rMS-RPBEl predicts that CaCdF2H2O2 (Pm) has an enthalpy of mixing ΔH_mix from the Pmn21 end members CaHOF and CdHOF of -1.543 meV atom⁻¹.